DFT results

With rev-vdW-DF2, we obtain for the band of the O-H stretch of OH bonded to Hf (the 3rd highest in wavenumber of 3 such; one mode per cell) at the reacting site before the step Hf-O-H* + ZnEt2 → Hf-O-ZnEt* + C2H6 (earlier: HfCl4 binds at O-H and loses Cl as HCl, then H2O replaces the grafted group's Cl with OH, releasing HCl (three times)) on α-cristobalite SiO2(101) with 4.9 single silanols per nm² (1.6 nm² cell) an average interatomic distance in the bonds that stretch of 0.973 Å.
Calculations on the band of the Ge-H stretch of GeH bonded to three Si (one mode per cell) at the reacting site after the step H2O(g) → OH* + H* (at neighbouring atoms of two dimers in one row (bare Ge and bare Ge)) on clean 2×1-reconstructed Si(001) surface (cell area 2.4 nm²) with GGA-PBEsol (remark: the product may have lower forms) yield an average interatomic distance in the bonds that stretch of 1.541 Å.
Calculations on the band of the symmetric Ru-O stretch of O bonded to In and three Ru (mixed with the O-In stretch of In bonded to two C and O; one mode per cell) at the reacting site after the step InMe3 → InMe2* + Me* on Ru(0001) covered by a quarter monolayer of hcp-hollow O in a (2×2) structure (cell area 1.0 nm²) with r²SCAN+rVV10 (remark: the product may have lower forms) yield an average interatomic distance in the bonds that stretch of 2.076 Å, a Cartesian force constant of the bonded pair projected onto the bond axis of 6.8 eV/Å² and a relative contribution of the named vibration to the band of 51 %.
With r²SCAN+rVV10, we obtain for the band of the antisymmetric N-C stretch of CH3 bonded to N (2 modes per cell) at the reacting site after the step N-H* + Hf(NMe2)4 → N-Hf(NMe2)3* + HNMe2 on β-Si3N4(0001) with 6.0 NH2 and 6.0 NH per nm² (1.5 nm² cell) (remark: the product may have lower forms) an average interatomic distance in the bonds that stretch of 1.447 Å and a Cartesian force constant of the bonded pair projected onto the bond axis of 20.2 eV/Å².
Calculations on the band of the In-O stretch of OH bonded to Ga and In (mixed with the skeletal bend at OH bonded to Ga and In; skeletal bend at Mo bonded to Cl and four O; one mode per cell) at the reacting site before the step O-MoO2Cl* + H2O → O-MoO2(OH)* + HCl (earlier: MoO2Cl2 binds at O-H and loses Cl as HCl) on amorphous InGaZnO4 with 6.9 OH/nm² (cell area 1.2 nm²) with rev-vdW-DF2 (remark: one small patch, and a learned potential made the glass) yield an average interatomic distance in the bonds that stretch of 2.193 Å.